DFT results

1. the reaction CH3CH2OH* → CH3CHOH* + H* on Ru(0001) precovered with 1.3 PhEt per nm², 1.59 nm² cell, PhEt: ethylbenzene: optB88-vdW//rev-vdW-DF2 (remark: not checked against measurements) energy of reaction with all species adsorbed separately -0.03 eV
2. cleavage of hydrogen from surface-bound CH₃C(CH₂)C(CH₂)CH₂, with CH₃C(CH)C(CH₂)CH₂ and H both staying adsorbed, on RuAl(100) terminated by aluminum: r2SCAN+rVV10//rev-vdW-DF2 (remark: not checked against measurements) energy of reaction with all species adsorbed separately 0.64 eV
3. the reaction CH3N(C)CH3* → CH3N(C)CH2* + H* on Cu(111): rev-vdW-DF2 (remark: not checked against measurements) energy of reaction with all species adsorbed separately 1.12 eV
4. amorphous HfO2 with 6.7 OH per nm², reaction O-H* + MoO2Cl2 → O-MoO2Cl* + HCl at a full inhibitor layer of trimethoxy(propyl)silane (bound by Si(nPr)(OMe)3 + H* → SiC5H13O2* + CH4O; 2.5 per nm²), 1.19 nm² cell: rev-vdW-DF2//r2SCAN+rVV10 (remark: not checked against measurements; one patch of a glass that a learned potential made; other bonds change too) reaction energy between isolated reactants and isolated products 0.19 eV
5. SiBrI* → SiBr* + I* on the Si-terminated tetragonal MoSi₂(112) surface: optB88-vdW//rev-vdW-DF2 (remark: not checked against measurements; the surface itself rearranges) energy of reaction with all species adsorbed separately -0.22 eV
6. a-SiOC (9 at.% C, H-free, Si₄₂C₁₀O₆₄ supercell), reaction Si-O + H2 → Si-H + H-O of one molecule with one Si-O bond, at one 1.61 Å bond picked as typical, with the attacked Si bonded to 4 O, and the leaving O to 2 Si at an angle of 121° to the bond: rev-vdW-DF2 on r2SCAN+rVV10 geometries (remark: the same calculation in r2SCAN+rVV10 missed its lab check on reaction energies; the glass is a bond-switching model; the attacked bond doesn't fully break) Δ_rE relative to the infinitely separated molecule and glass, negative if exoergic 1.62 eV
7. amorphous SiO2 with 4.1 OH per nm², reaction [C4H10O3P]* + Ru(chd)(CO)3 → [C4H10O3P]Ru(chd)(CO)2* + CO (Ru(chd)(CO)3 = tricarbonyl(1,3-cyclohexadiene)ruthenium) at a full inhibitor layer of butylphosphonic acid (bound by BuPO3H2 + OH* → PC4H10O3* + H2O; 3.4 per nm²), 1.45 nm² cell: rev-vdW-DF2//r2SCAN+rVV10 (remark: not checked against measurements; one patch of a glass that a learned potential made; the slab has a lower form) reaction energy to the adsorbed products, relative to the separated reactants 0.95 eV, reaction energy between isolated reactants and isolated products 1.14 eV
8. Hf(NH₂)Cl₂* → HfCl₂* + NH₂* on Hf/N-terminated HfN(100): r2SCAN+rVV10//rev-vdW-DF2 (remark: this method puts whole depositions too far uphill; the program warned about an electronic state) energy of reaction with all species adsorbed separately 0.49 eV
9. H-transfer step from adsorbed CH₃C(CH)O to the Rh(111) surface, CH₃C(CH)O* → CH₃C(C)O* + H*: optB88-vdW//rev-vdW-DF2 (remark: not checked against measurements) energy of reaction with all species adsorbed separately 0.10 eV
10. the reaction SiH3CH3* → CH3* + SiH3* on Ni/Si-terminated NiSi(111): RPBE//rev-vdW-DF2 (remark: not checked against measurements) energy of reaction with all species adsorbed separately -1.14 eV
11. cleavage of hydrogen from surface-bound AlH(CH₃)Cl, with Al(CH₃)Cl and H both staying adsorbed, on Al₃Ti(110) terminated by aluminum: RPBE//rev-vdW-DF2 (remark: this method puts whole depositions too far uphill) energy of reaction with all species adsorbed separately 0.06 eV
12. MoNBr* dissociation to MoN* and Br* on the Mo/N termination of β-Mo₂N(001): r2SCAN+rVV10//rev-vdW-DF2 (remark: this method puts whole depositions too far uphill) energy of reaction with all species adsorbed separately 0.52 eV
13. fluorinated anatase TiO2(101), with 5.2 terminal F and 5.2 bridging F per nm², etch step *TiF2 + HF(g) → *TiF2-F + H (on 1 F) (HF splitting its H-F bond), 1.16 nm² cell: rev-vdW-DF2//r2SCAN+rVV10 (remark: not checked against measurements; other bonds change too; the product isn't quite the equation's) energy of reaction (infinitely separated reactants to product) -0.15 eV
14. clean molybdenum (110) surface, reaction [C4H9S]* + GaMe3 → Me* + [C4H9S]GaMe2 (GaMe3 = trimethylgallium) at a full inhibitor layer of butanethiol (bound by BuSH → C4H9S* + ½ H2; 5.9 per nm²), 1.54 nm² cell: optB88-vdW//r2SCAN+rVV10 (remark: not checked against measurements; other bonds change too) reaction energy to the adsorbed products, relative to the separated reactants 2.13 eV, reaction energy between isolated reactants and isolated products 2.96 eV
15. HfAl₂O₅ with an amorphous structure, reaction Hf-O + H2O → Hf-OH + H-O of one molecule with one Hf-O bond, mean over 3 typical bonds: PBE0-D3(BJ) on r2SCAN+rVV10 geometries (remark: the same calculation in r2SCAN+rVV10 missed its lab check on reaction energies; a learned potential made the glass; the search is unsure in glasses with a metal; many such bonds gave no path; at some sites the attacked bond doesn't fully break) Δ_rE relative to the infinitely separated molecule and glass, negative if exoergic 0.12 eV
16. Si₄O₅N₂ with an amorphous structure, reaction Si-N + HF → Si-F + H-N of one molecule with one Si-N bond, at one 1.71 Å bond picked as typical, with the attacked Si bonded to 1 O and 3 N, and the leaving N to 3 Si at angles of 113° and 119° to the bond: rev-vdW-DF2 on r2SCAN+rVV10 geometries (remark: the same calculation in r2SCAN+rVV10 missed its lab check on reaction energies; a learned potential made the glass; the attacked bond doesn't fully break) Δ_rE relative to the infinitely separated molecule and glass, negative if exoergic 0.39 eV
17. surface reaction Ta(NH)Br₃(a) → TaNBr₃(a) + H(a) on the N termination of ε-TaN(101̄1): r2SCAN+rVV10//rev-vdW-DF2 (remark: this method puts whole depositions too far uphill) energy of reaction with all species adsorbed separately -1.22 eV
18. dissociation of Al(acac)(CH3)2* into Al(CH3)2* and acac* on Al/Ir-terminated IrAl(110), acac: acetylacetonate: r2SCAN+rVV10//rev-vdW-DF2 (remark: this method puts whole depositions too far uphill; a bond is so stretched that an adsorbate may be little more than its pieces) energy of reaction with all species adsorbed separately 0.70 eV
19. iodine abstraction from adsorbed Al(Me-amd)I by the aluminum/rhodium-terminated (110) face of RhAl to leave Al(Me-amd) and I on the surface, Me-amd: N,N'-dimethylacetamidinate: rev-vdW-DF2 (remark: this method puts whole depositions too far uphill; a pose with a barely broken bond is lower) energy of reaction with all species adsorbed separately -0.38 eV
20. a-Al₂O₃ (7.2 OH/nm²), reaction Mo(CO)6 → Mo(CO)5* + CO at a full inhibitor layer of butylamine (bound by BuNH2 + OH* → C4H10N* + H2O; 3.6 per nm²), 1.11 nm² cell: rev-vdW-DF2//r2SCAN+rVV10 (remark: not checked against measurements; one patch of a glass that a learned potential made; the slab has a lower form) reaction energy to the adsorbed products, relative to the separated reactants 0.93 eV
21. AlHBr* dissociation to AlH* + Br* on the (110) face of the γ phase of TiAl, Al-terminated: r2SCAN+rVV10//rev-vdW-DF2 (remark: this method puts whole depositions too far uphill; the slab's lower magnetic state isn't used) energy of reaction with all species adsorbed separately 0.19 eV
22. the reaction SiHCl* → SiCl* + H* on Si-terminated C49-TiSi2(021) (axes a < c < b): RPBE//rev-vdW-DF2 (remark: not checked against measurements) energy of reaction with all species adsorbed separately -0.42 eV
23. H-transfer step from adsorbed HCHO to the Ir(111) surface, HCHO* → HCO* + H*: optB88-vdW//rev-vdW-DF2 (remark: not checked against measurements) energy of reaction with all species adsorbed separately -0.61 eV
24. formation of Ti(NH₃)* and N(CH₃)₂* from Ti(N(CH₃)₂)(NH₃)* on TiN(100) terminated by both N and Ti atoms: optB88-vdW//rev-vdW-DF2 (remark: this method puts whole depositions too far uphill) energy of reaction with all species adsorbed separately 1.31 eV
25. the reaction CH3NCH2* → CH2NCH2* + H* on Si-terminated tetragonal WSi2(112): rev-vdW-DF2 (remark: not checked against measurements; the surface itself rearranges) energy of reaction with all species adsorbed separately -0.54 eV
26. hydroxylated m-ZrO₂(1̄11) slab carrying 4.5 bridging OH per nm², reaction [C4H8O]H* + Hf(NMe2)4 → [C4H8O]Hf(NMe2)3* + HNMe2 (Hf(NMe2)4 = tetrakis(dimethylamido)hafnium) at a full inhibitor layer of butanal (bound by butanal + H* → C4H9O*; 3.0 per nm²), less one molecule per cell,, 1.33 nm² cell: optB88-vdW//r2SCAN+rVV10 (remark: not checked against measurements; the separated products may be too high) reaction energy between isolated reactants and isolated products -1.29 eV
27. Si(CH₃)₃* → Si(CH₃)₂* + CH₃* on Ni(111): rev-vdW-DF2 (remark: not checked against measurements) energy of reaction with all species adsorbed separately -0.22 eV
28. surface step WH* + H* → W* + H₂* on a W(110) surface: rev-vdW-DF2 (remark: this method puts whole depositions too far uphill) energy of reaction with all species adsorbed separately 0.77 eV
29. surface reaction NCH₂CHN_ads → CH₂CHN_ads + N_ads on NiAl(110), Al/Ni termination: optB88-vdW//rev-vdW-DF2 (remark: not checked against measurements) energy of reaction with all species adsorbed separately 0.20 eV
30. cleavage of chlorine from surface-bound Al(CH₃O)Cl₂, with Al(CH₃O)Cl and Cl both staying adsorbed, on Al₃Ta(110) terminated by aluminum: RPBE//rev-vdW-DF2 (remark: this method puts whole depositions too far uphill) energy of reaction with all species adsorbed separately 0.47 eV
31. Cu2O(100) with 5.6 bridging OH per nm² (a model of copper's native oxide), reaction [C2H5O]* + Hf(NMe2)4 → NMe2* + [C2H5O]Hf(NMe2)3 (Hf(NMe2)4 = tetrakis(dimethylamido)hafnium) at a full inhibitor layer of ethanol (bound by EtOH + OH* → C2H5O* + H2O; 5.6 per nm²), less one molecule per cell,, 1.43 nm² cell: r2SCAN+rVV10 (remark: not checked against measurements; other bonds change too) reaction energy between isolated reactants and isolated products 0.50 eV
32. reaction Al(C2H5)(Cp)* → Al(Cp)* + C2H5* on Al/Co-terminated CoAl(110): optB88-vdW//rev-vdW-DF2 (remark: this method puts whole depositions too far uphill) energy of reaction with all species adsorbed separately 0.32 eV